Tl₂PtF₆ [#164], +3% strain along the [11̄00] axis, no transverse cell relaxation by r²SCAN => theoretical direct gap Eg,dir 2.688 eV
orthorhombic perovskite calcium zirconate by SOGGA => theoretical direct gap Eg,dir 4.000 eV